Calculated properties

Pt$_2$SSe$_3$ (space group P2$_1$/m, No. 11), nanosheet, thickness of 2 layers / r2SCAN+D3(BJ) / mean NN distance: 2.447 Å / thickness d from the bottommost to the topmost atom: 8.110 Å / average spacing between adjacent layers: 5.402 Å
(100)-oriented Mg$_2$Cd$_3$Te$_5$ surface (space group Imm2, No. 44), film 6.9 angstroms in thickness / HSE06 / mean NN distance: 2.768 Å / film thickness t from the outermost nuclear positions: 4.990 Å / shortest interatomic distance: 2.731 Å
potassium chromite (KCrO$_2$) (space group P6$_3$/mmc, No. 194), (11-20) slab, film 4.6 angstroms in thickness / HSE06 (remark: not the ground state) / mean NN distance: 2.061 Å / film thickness t from the outermost nuclear positions: 4.321 Å / shortest interatomic distance: 1.857 Å
Mg$_3$Y$_3$Pd$_2$Au, thin (10-10)-oriented layer, approximately 13 Å thick, indexed in the ordered unit cell, with Sc on the outermost Y sites / PBEsol / mean NN distance: 2.779 Å / thickness d from the bottommost to the topmost atom: 10.94 Å / separation between a replacement atom and the closest atom in the rest of the thin film: 2.676 Å
(10-10)-oriented TaMo$_7$ surface (space group R-3m, No. 166), film 6.4 angstroms in thickness / r2SCAN / mean NN distance: 2.613 Å / film thickness t from the outermost nuclear positions: 5.038 Å / shortest interatomic distance: 2.525 Å
Mg3Zn3S5Se (space group Cm), (010) surface, 5.9 Å film / HSE06 / mean NN distance: 2.324 Å / film thickness t from the outermost nuclear positions: 4.218 Å / shortest interatomic distance: 2.252 Å
(100)-oriented Ti$_8$Si surface (space group I4/mmm, No. 139), film 8.6 angstroms in thickness / r2SCAN / mean NN distance: 2.666 Å / film thickness t from the outermost nuclear positions: 7.096 Å / shortest interatomic distance: 2.375 Å
(110)-oriented In$_3$P$_2$Sb surface (space group Cmc2$_1$, No. 36), film 4.2 angstroms in thickness / HSE06 / mean NN distance: 2.542 Å / film thickness t from the outermost nuclear positions: 3.207 Å / shortest interatomic distance: 2.491 Å